Calculated properties

La2Cu2Ga [Immm] | r²SCAN | ΔE_f -0.34 eV per atom
KCuF4 [I4/mcm] | r2SCAN+U | ΔE_f -2.10 eV per atom